Ba2AgGa4Si3 [P-4m2] was studied in r2SCAN, where its ε2^inter(0.5 eV) equals 70, its ε2^inter(0.75 eV) equals 39, its ε2^inter(1 eV) equals 25, its ε2^inter(1.25 eV) equals 23, its ε2^inter(1.5 eV) equals 27 and its ε2^inter(2 eV) equals 22.

Within r2SCAN, NiPt5 [P4/mmm] is found to have a μ_0M_s of 0.37 T and a spin polarization at the Fermi level of -28 %.

Within r2SCAN, La2YMg3Ir2Pt [Amm2] is found to have an absorption cross section per particle volume (C_abs/V) for a small sphere immersed in water, 400 to 700 nm of 16 μm²/μm³ and an absorption cross section per particle volume (C_abs/V) for a small sphere immersed in water, 700 to 1350 nm of 4.9 μm²/μm³.

Within HSE06, Fr2YbF6 [P-62m] is found to have a computed minimum direct band gap of 0.59 eV.

Within r2SCAN+rVV10, CaTeO3 [Pca21] is found to have a computed minimum direct band gap with spin-orbit coupling of 3.83 eV.

C20H14CdN16S2 [P-1] was studied in r2SCAN+rVV10, where its volume equals 10.7 Å³/atom.

Within r2SCAN, SrCaGaGe [Amm2] is found to have an absorption cross section per particle volume (C_abs/V) for a small sphere immersed in water, 400 to 700 nm of 14 μm²/μm³ and an absorption cross section per particle volume (C_abs/V) for a small sphere immersed in water, 700 to 1350 nm of 5.7 μm²/μm³.

Zr6CrAs2 [P-62m] was studied in r2SCAN (remark: metallic, and in good metals electrons carry most of the heat), where its ratio of bulk modulus to shear modulus equals 1.76, its compressional wave velocity equals 5.24 km s⁻¹, its transverse elastic wave velocity vt equals 2.98 km s⁻¹, its average speed of sound equals 3.31 km s⁻¹, its Debye temperature equals 363 K and its amorphous limit of the lattice thermal conductivity equals 0.85 W m⁻¹ K⁻¹.

Within r2SCAN, K2Os(NO)(NO2)2Cl3 [P21/m] is found to have a computed minimum direct band gap with spin-orbit coupling of 2.67 eV.

Cu5SnO4(BO3)2 [P21/c] was studied in r2SCAN, where its electron DOS mass mde equals 1.2 m0, its conduction band effective density of states Nc at 300 K equals 3.3e+19 per cm³, its splitting between the lowest CB and the next like-spin CB equals 0.03 eV, its energy offset to the CBM of the other spin channel equals 0.16 eV, its hole mass equals 4.7 m0 and its density-of-states mass md* for holes equals 3.5 m0.

Within r2SCAN, RhZn2In [I-4m2] is found to have a mean atoms-in-molecules (AIM) charge on Rh of -0.75 e, a mean atoms-in-molecules (AIM) charge on Zn of 0.21 e and a mean atoms-in-molecules (AIM) charge on In of 0.34 e.

K4Ag2AsP [Amm2] was studied in r2SCAN+rVV10, where its minimum Ag–P interatomic distance equals 2.44 angstrom, its minimum Ag–As interatomic distance equals 2.54 angstrom, its dNN(K–K) equals 3.33 angstrom and its minimum K–P interatomic distance equals 3.35 angstrom.

Ta4Rh5Ga [Pmmm] was studied in r2SCAN, where its mean atoms-in-molecules (AIM) charge on Ta equals 1.16 e, its mean atoms-in-molecules (AIM) charge on Rh equals -1.00 e and its mean atoms-in-molecules (AIM) charge on Ga equals 0.35 e.

Within r2SCAN+rVV10, Rb2BaNp2S7 [I4/mmm] is found to have a magnitude of the Np spin magnetic moment with spin-orbit coupling of 2.08 Bohr magnetons.

Au6Zn8In [R-3] was studied in r2SCAN, where its shear modulus μ equals 22.6 GPa, its E-modulus equals 63.3 GPa, its Poisson's ratio σ equals 0.40, its mass density equals 11.3 g/cm3, its bulk modulus of elasticity equals 105 GPa and its universal anisotropy index A^U equals 0.91.

TbSeBr [Pmmn] was studied in r2SCAN+rVV10, where its EFG tensor eigenvalue Vzz for Se equals 2.06 ×10²¹ V/m², its η of the EFG at Se equals 0.49, its EFG tensor eigenvalue Vzz for Br equals -8.44 ×10²¹ V/m², its η of the EFG at Br equals 0.36, its magnitude of the Br quadrupole coupling constant equals 63.0 MHz and its highest-frequency Br NQR line equals 32.1 MHz.

KNiFe(PO4)2 [P21/c] was studied in r2SCAN+U, where its spin splitting between the valence band edges equals 0.09 eV and its opposite-spin conduction band edge above the CBM equals 1.50 eV.

Within r2SCAN, Sc5Ni2As [I4/mcm] is found to have an arsenic 4p occupation number per atom of 4.1 and a mean energy of the filled arsenic 4p states measured from the Fermi level of -3.61 eV.

CaAu3Al3 [P21/m] was studied in r2SCAN, where its PDOS(EF) of calcium 3d orbitals per eV per atom of Ca equals 0.44, its PDOS(EF) of gold 5d orbitals per eV per atom of Au equals 0.076 and its PDOS(EF) of aluminum 3p orbitals per eV per atom of Al equals 0.32.

Within r2SCAN, Ca3Mg2Cu4 [C2/m] is found to have an ε2^inter(0.5 eV) of 104, an ε2^inter(0.75 eV) of 48, an ε2^inter(1 eV) of 24, an ε2^inter(1.25 eV) of 15, an ε2^inter(1.5 eV) of 11 and an ε2^inter(2 eV) of 6.9.

Y3Mg3IrPd2 [P-62m] was studied in r2SCAN, where its CIELAB lightness L* equals 79, its redness (a*) equals 8, its CIELAB yellow-blue coordinate b* equals 11 and its C* equals 13.

Ti5Pd4Zn [Pmmm] was studied in r2SCAN, where its volume equals 15.4 Å³/atom.

BaRhBiAs [P4/nmm] was studied in r2SCAN+rVV10, where its EFG tensor eigenvalue Vzz for Bi equals -93.4 ×10²¹ V/m², its η of the EFG at Bi equals 0.00, its magnitude of the Bi quadrupole coupling constant equals 953 MHz, its highest-frequency Bi NQR line equals 159 MHz, its EFG tensor eigenvalue Vzz for As equals -2.82 ×10²¹ V/m² and its η of the EFG at As equals 0.00.

Within r2SCAN, Ta3Fe7NiPt [P3m1] (remark: metallic, and in good metals electrons carry most of the heat) is found to have a ratio of bulk modulus to shear modulus of 2.14, a compressional wave velocity of 4.85 km s⁻¹, a transverse elastic wave velocity vt of 2.60 km s⁻¹, an average speed of sound of 2.91 km s⁻¹, a Debye temperature of 367 K and an amorphous limit of the lattice thermal conductivity of 1.0 W m⁻¹ K⁻¹.